Task: estimate the HSE06 result for the Pt_i defect in wurtzite zinc oxide (P6_3mc) (remark: this charge state isn't settled).
Answer: nearest-neighbour distance dNN of Pt (neighbour: O), charge +4 2.03 Å and nearest-neighbour distance dNN of Pt (neighbour: O), charge +2 2.02 Å

Task: estimate the DD-RSH-CAM result for the Pt_i defect in rutile titanium dioxide (P4_2/mnm) (remark: this charge state isn't settled).
Answer: nearest-neighbour distance dNN of Pt (neighbour: O), charge +4 1.94 Å and nearest-neighbour distance dNN of Pt (neighbour: O), charge +2 1.95 Å

Task: estimate the r2SCAN result for the Pt_Zr defect in tetragonal zirconia (P4_2/nmc).
Answer: nearest-neighbour distance dNN of Pt (neighbour: O), charge -2 1.97 Å, magnitude of the Pt displacement from its lattice site for defect charge -2 1.10 Å, nearest-neighbour distance dNN of Pt (neighbour: O), charge -4 1.98 Å and magnitude of the Pt displacement from its lattice site for defect charge -4 1.22 Å

Q: What does HSE06 give for the Pt_Ga defect in monoclinic gallium oxide (on the 4i site with 6 O neighbours at a mean 2.00 Å)?
A: The nearest-neighbour distance dNN of Pt (neighbour: O), charge +2 is 1.93 Å, the magnitude of the Pt displacement from its lattice site for defect charge +2 is 0.06 Å, the nearest-neighbour distance dNN of Pt (neighbour: O), charge +1 is 1.99 Å, the magnitude of the Pt displacement from its lattice site for defect charge +1 is 0.08 Å, the nearest-neighbour distance dNN of Pt (neighbour: O), charge 0 is 2.00 Å and the magnitude of the Pt displacement from its lattice site for defect charge 0 is 0.06 Å.

Q: What does HSE06 give for the Pt_Zn defect in rhombohedral indium gallium zinc oxide (R3m)?
A: The nearest-neighbour distance dNN of Pt (neighbour: O), charge 0 is 2.02 Å and the magnitude of the Pt displacement from its lattice site for defect charge 0 is 0.50 Å.

Q: What does HSE06 give for the Pt_i defect in cubic yttrium oxide?
A: The nearest-neighbour distance dNN of Pt (neighbour: O), charge +4 is 2.05 Å, the nearest-neighbour distance dNN of Pt (neighbour: O), charge +3 is 2.06 Å, the nearest-neighbour distance dNN of Pt (neighbour: O), charge +2 is 2.06 Å, the nearest-neighbour distance dNN of Pt (neighbour: O), charge 0 is 1.95 Å, the nearest-neighbour distance dNN of Pt (neighbour: O), charge -2 is 2.51 Å and the nearest-neighbour distance dNN of Pt (neighbour: Y), charge -3 is 2.48 Å.